DFT results

Calculations on a vanadium-on-Si substitution next to a F-on-C substitution in 4H-carborundum (4H polytype, charge 0, spin 1, on the hexagonal site of Si and the quasi-cubic site of C, about Cs symmetry, nucleus: C with 3 Si at 1.85 to 1.87 Å and 1 V at 2.01 Å, 2.01 Å from the atom with the most spin, mean of 2 alike) with r2SCAN on HSE06 geometries yield a Voronoi atomic spin population ρ of -0.012 electrons.

With r2SCAN on HSE06 geometries, we obtain for a Nb-on-Zr substitution next to a C-on-O substitution in monoclinic zirconium oxide (P2$_1$/c) (charge -2, spin 1/2, on the O site with 4 Zr at a mean 2.21 Å, about C1 symmetry, nucleus: C with 1 Nb at 2.02 Å and 3 Zr at 2.15 to 2.21 Å, part of the defect, 2.02 Å from the atom with the most spin) a Voronoi atomic spin population ρ of -0.004 electrons.